DFT results

Task: estimate the PBEsol result for TiAg$_2$Al in No. 99.
Answer: compression modulus 121 GPa

Task: estimate the PBEsol result for ZrNb$_2$C in No. 194 (at the lattice parameters of TiNb$_2$C).
Answer: D(E) averaged from about 0.2 eV below to about 0.2 eV above E$_F$ 0.874 states/eV per atom